Computed values

* RuIr3Co (space group C2/m, monoclinic), (100) face, 9.7 Å thin film: vdW-DF2 (remark: doubtful: it includes the strain energy of another functional's geometry) surface formation energy 2.11 J m-2
* SrIn5 (space group F-43m, cubic), neutral native In interstitial, In-rich environment, 24 atoms per supercell: rev-vdW-DF2 (remark: doubtful: it includes the strain energy of another functional's geometry) energy of formation 0.22 eV
* HfZrNb2N4 (space group P3m1, trigonal), neutral Hf vacancy defect, 32-atom supercell, referenced to the pure elements: PET-OMat-S (machine-learned potential) energy of formation 2.82 eV
* Zr2S3Se, P at the S position (site 1 of 3) in a sheet, on 1 of 18 sublattice sites: r2SCAN+D3(BJ)-ATM work function φ 6.59 eV